## trigonal BaBiO₆Sb (space group P312, no. 149)
DFT (PBEsol) results
bulk elastic modulus: 84 GPa